inverse spinel magnesium ferrite in Imma, crystal structure from r2SCAN with D4 dispersion / HSE06 (remark: on the structure from r²SCAN+D4, of the electrons alone, at long wavelengths) / refraction index 2.17 / refractive index anisotropy (Δn) 0.0742; vs measured: MgFe2O4 (spinel, Fd-3m): refractive index 2.35 (at 589 nm)